Calculated properties

formula, space group, system, theory, result
Mn3NaO6, "C2/m, No. 12", "(010) facet, 4.2 Å thick film", HSE06 hybrid DFT, net magnetic moment μ 1.00 Bohr magnetons per atom
HfPt3Se6Te2, "P3m1, No. 156", "bismuth substituting for selenium (Bi_Se) (site 2 of 6), 1 out of 18", r2SCAN+D3(BJ), substitutional energy 0.61 eV